Calculated properties

We ran HSE06-D3//r2SCAN+rVV10 on adsorbed HfCl4 on bare amorphous InGaZnO4 (coverage 0.86 per nm², intact) (remark: not checked against measurements; one small patch, and a learned potential made the glass) and found that its electronic adsorption energy ΔE_ads, exothermic negative is -3.87 eV.

When the splitting of surface-bound ZnCl into adsorbed zinc and chlorine atoms on Cu(111) is calculated with RPBE//rev-vdW-DF2 (remark: this method puts whole depositions too far uphill), the reaction energy E_rxn, non-interacting separate adsorbates is 0.60 eV.

When the gas-phase dissociation Ir(hfac)(CO)2 → Ir(hfac)(CO) + CO (hfac: hexafluoroacetylacetonato) is calculated with B2GP-PLYP-D3(BJ)//ωB97X-D3(BJ) (remark: not checked against measurements), the bond dissociation energy (BDE) at 0 K is 3.18 eV.

We ran B2GP-PLYP-D3(BJ)//ωB97X-D3(BJ) on the gas-phase dissociation BuPO3H2 → nBu + PO(OH)2 (parent molecule: butylphosphonic acid) (remark: not checked against measurements) and found that its bond dissociation energy (BDE) at 0 K is 3.84 eV.

We ran LC-ωPBE-D3(BJ)/SMD//B3LYP-D4 on the aqueous reaction H2O2 + Ga(OH)2(OGaF(OH)(H2O))(H2O) → GaF(OH)(OOH)(H2O) + Ga(OH)3(H2O) (undissociated molecules at 1 mol/L in pure water, no explicit solvent) (remark: checked against only a few measurements) and found that its Δ_rG(25 °C) is 53.6 kJ mol⁻¹.

When the recoil ejection of SiF2 from the surface of α-quartz SiO2(0001) with 9.7 geminal silanols per nm², then modified (OH replaced by F: 6.3 per nm²) (kick along the outward normal to the group SiF2 as a whole, which has 2 Si-O bonds to the surface and whose Si lies 1.28 Å below the highest atom, 1.44 nm² cell at 0 K) is calculated with r2SCAN molecular dynamics (remark: not checked against measurements; may be off, as the trajectory didn't conserve energy well), the estimated outward translational kinetic energy of emitted SiF2O far from the surface, given a recoil of 17.77 eV is 0.16 eV.

We ran rev-vdW-DF2 on CH3C adsorbed on Al/Ir-terminated IrAl(110) (1.02 nm² cell) and found that its work function Φ at 1.0 nm⁻² is 4.68 eV, its average Bader charge per adsorbate at a coverage of 1.0 nm⁻² is -0.32 e, its work function Φ at 2.0 nm⁻² is 4.21 eV, its average Bader charge per adsorbate at a coverage of 2.0 nm⁻² is -0.34 e, its work function Φ at 2.9 nm⁻² is 3.82 eV and its average Bader charge per adsorbate at a coverage of 2.9 nm⁻² is -0.34 e.

We ran r2SCAN+rVV10 on brookite TiO2 with 1 Ti replaced by Sn in a cell of 16 formula units (stress-free, space group P1) (remark: not checked against measurements; the brookite cell's phonons weren't tested) and found that its average Ti bond length is 1.945 angstrom, its Ti-site ECoN is 5.8, its average Sn bond length is 2.035 angstrom and its Sn-site ECoN is 6.

We ran r2SCAN+rVV10//rev-vdW-DF2 on *BH3 → *BH2 + *H on Ru(0001) predosed with fluorine to 11.8 atoms nm⁻² (1.02 nm² cell) (remark: the same calculation in rev-vdW-DF2 missed its lab check on clean surfaces' barriers; the barrier may be too high, as the path starts above the reactants' lowest state; any barrier to entering the layer is left out) and found that its apparent activation barrier, referenced to the gas-phase reactant is -0.65 eV.

When B on C's site in 4H-SiC in P63mc (on the 2a site with 4 Si neighbours at a mean 1.89 Å, with the pure elements as reservoirs) is calculated with hybrid DFT (HSE06) (remark: not checked against measurements), the defect formation energy E^f for a mid-gap Fermi level is 1.73 eV, the defect charge state q (E_F at midgap) is -1 e, the E_f(q = +1, E_F = E_VBM) is 2.55 eV, the E_f(q = 0, E_F = E_VBM) is 2.70 eV and the E_f(q = -1, E_F = E_VBM) is 3.30 eV.

We ran r2SCAN+rVV10 on wz-ZnO alloyed with S at an anion fraction of 4.17% (stress-free, Zn48O46S2 cell, single domain) (remark: this method missed its lab check) and found that its piezoelectric coefficient d33 is 12.2 pm/V, its piezoelectric coefficient d31 is -6.1 pm/V, its piezoelectric coefficient d15 is -14.1 pm/V and its effective piezoelectric coefficient d33,f of a clamped film along c is 5.90 pm/V.

We ran B2GP-PLYP-D3(BJ)//ωB97X-D3(BJ) on the gas-phase ion-pair formation e⁻ + Ge(vinyl)4 → Ge(vinyl)3⁺ + C2H3⁻ + e⁻ (remark: not checked against measurements) and found that its 0 K thermochemical limit for the reaction is 9.12 eV.

We ran transition-state theory on ωB97M-V//r2SCAN+rVV10 on trimethylamine adsorbed on a-Al2O3 with a surface OH coverage of 7.2 per nm² (1.11 nm² cell) (remark: not checked against measurements; one patch of a glass that a learned potential made; the slab has a lower form) and found that its Arrhenius activation energy for molecular desorption (250 °C) is 1.34 eV, its 150 °C rate constant for desorption as the intact molecule, as log10(k/s⁻¹) is 1.4, its 250 °C rate constant for desorption as the intact molecule, as log10(k/s⁻¹) is 4.5, its 350 °C rate constant for desorption as the intact molecule, as log10(k/s⁻¹) is 6.6 and its 450 °C rate constant for desorption as the intact molecule, as log10(k/s⁻¹) is 8.0.

When polar orthorhombic (Pca21) Hf0.5Zr0.5O2 with Bi on 18.8% of the cation sites and compensating vacancies on 4.69% of the O sites (stress-free, one quasi-random Hf13Zr13Bi6O61 cell, uniform polarization reversal with the polar and spacer layers swapping roles) is calculated with HSE06 on r2SCAN+rVV10 geometries (remark: not checked against measurements; includes an atom's hop to another site), the ferroelectric switching barrier is 44.1 meV per formula unit.

When polar Pca2₁ Hf0.5Zr0.5O2 containing Gd on 12.5% of cation sites together with compensating O-site vacancies on 3.12% of O sites ((001) film at 0% biaxial strain, one quasi-random Hf14Zr14Gd4O62 cell) is calculated with r2SCAN+rVV10, the density ρ is 8.137 g cm⁻³ and the ω_eff of the polar phonons is 287 cm-1.

When ion-pair production in the gas phase (e + NiI(NH2) → Ni(NH2)⁺ + I⁻ + e) is calculated with ωB97M-V//ωB97X-D3(BJ) (remark: not checked against measurements), the 0 K thermochemical limit for the reaction is 7.55 eV.

When an O atom (bonded to 3 In and 1 Zn at 1.91 to 2.33 Å) in amorphous In-Ga-Zn-O (In:Ga:Zn = 3:2:1) (defect-free, quenched sample 2) is calculated with HSE06 on r2SCAN geometries (remark: such values missed their lab check; a learned potential made the glass), the C_Q (e²qQ/h) of ¹⁷O is -1.99 MHz.

When Ir(CH2CHCH2)* ⟶ Ir(CH2CCH2)* + H* at the Si-terminated (011) facet of IrSi (lattice constants b < a < c) is calculated with RPBE//rev-vdW-DF2 (remark: the barrier may be too low, as DFT didn't follow the whole path), the forward barrier E_a,fwd, referenced to the adsorbed reactant is 1.49 eV.

We ran rev-vdW-DF2//r2SCAN+rVV10 on the reaction O-H* + HfCl4 → O-HfCl3* + HCl at a full inhibitor layer of aniline (bound by aniline + OH* → C6H6N* + H2O; 4.2 per nm²), less one molecule per cell, on Cu2O(100) with 5.6 bridging OH/nm² (model of native copper oxide) (1.43 nm² cell) (remark: not checked against measurements) and found that its apparent activation energy relative to the separated reactants is -0.24 eV, its transition-state energy relative to the adsorbed state is 0.72 eV, its change in transition-state energy due to the inhibitor (inhibited − uninhibited, most favorable site on each) is 0.28 eV, its final-state energy with products adsorbed, relative to reactants at infinite separation is -0.44 eV and its reaction energy between isolated reactants and isolated products is -0.35 eV.

We ran ωB97M-V//ωB97X-D3(BJ) on the gas-phase reaction e + RuHF3 → RuHF2 + F⁺ + 2e (remark: not checked against measurements; a ground state's spin is unsure) and found that its 0 K thermochemical limit for the reaction is 20.63 eV.

We ran DFT (r2SCAN) on L12 TaRh3 in Pm-3m (remark: not checked against measurements) and found that its relative Fermi surface area of closed hole-like pockets is 54 % and its contribution of closed electron sheets to the total Fermi surface area is 46 %.

We ran r2SCAN+rVV10 on a surface Si atom (bonded to 3 Si, and to Si of the adsorbate; 0.4 Å below the adsorbate-free surface's top heavy atom) beside intact adsorbed SiH2(NMe2)2 on bare Si(100), with buckled dimers (p(2×2)) (coverage 0.85 per nm²) (remark: partly dissociated, with a bond stretched by over 18%) and found that its length of the shortest silicon–silicon bond is 2.32 angstrom, its maximum bond distance r_max(Si–Si) is 2.40 angstrom and its bond distance r(Si–Si) to the adsorbate is 2.38 angstrom.

When the etch step CF3I(g) → CF3 (on 1 Hf and 1 O) + I (on 2 Hf) (CF3I breaking its C-I bond) on clean (-111) facet of m-HfO2 (1.31 nm² cell) is calculated with ωB97M-V//r2SCAN+rVV10 (remark: not checked against measurements), the intrinsic barrier from the adsorbed state is 2.23 eV, the E_TS relative to the separated reactants is 1.50 eV, the reverse reaction barrier is 4.70 eV and the largest cumulative energy rise between any state and a later one on the reaction pathway is 2.23 eV.

We ran harmonic transition-state theory on RPBE//rev-vdW-DF2 on the reaction MoOBr3* → MoOBr2* + Br* on Mo(111) and found that its log10 of the rate constant of the forward reaction in s⁻¹ at 200 °C is 12.2, its log10 of the rate constant of the forward reaction in s⁻¹ at 300 °C is 12.2, its log10 of the rate constant of the forward reaction in s⁻¹ at 400 °C is 12.2 and its log10 of the reverse rate constant in s⁻¹ at 300 °C, per site at unit coverages is -3.9.